Rh (Fm$\bar{3}$m), atomic carbon adsorbed on the (111) surface, (332) stepped face, unreconstructed, 12.3 Å terraces, B step (close-packed, with triangular microfacet), step-bound C in an fcc hollow at one per 8.0 Å of step, touching 1 Rh at the step foot and 2 Rh of the terrace / DFT-PBEsol / Δz above the unrelaxed step-edge atoms -0.96 Å / lateral offset from the unrelaxed step edge toward the lower terrace 2.23 Å / closest C-Rh contact 1.93 Å
W (Im$\bar{3}$m), Sn impurity on the (110) surface, Sn incorporated in the step-edge row by replacing one W, Sn–Sn spacing 8.2 Å along the step, steps running along [1$\bar{1}$1] between 11.6 Å terraces on non-reconstructed vicinal (5 4 $\bar{1}$) / DFT-PBEsol / Δz above the unrelaxed step-edge atoms 0.27 Å / lateral offset from the unrelaxed step edge toward the lower terrace 0.12 Å / closest Sn-W contact 2.78 Å